DFT results

At the PBE level, pyrochlore Pb2Ta2O7 (Fd-3m) (at 3 GPa) shows a mean atomic volume of 14 Å3/atom.
According to LDA, rhombohedral ordered Mg0.5Zn0.5Te (R3m) (remark: without LO-TO splitting) has a maximum zone-center phonon frequency (no LO-TO splitting) of 273 cm⁻¹.
According to PBE+D3(BJ), trigonal Se1 Te1 Ti1 (P-3m1) (+2% biaxial strain in the (0001) plane) has a density of electronic states g(E) within roughly 0.2 eV on either side of the Fermi level of 0.461 states/eV per atom, a strain-induced change in total energy of 5.508 meV per atom and a mean biaxial stress (tension positive) of 2.021 GPa.
At the PBE level, Ca2Ni3Si2 (Pmma) shows an E_form of -0.6 eV per atom.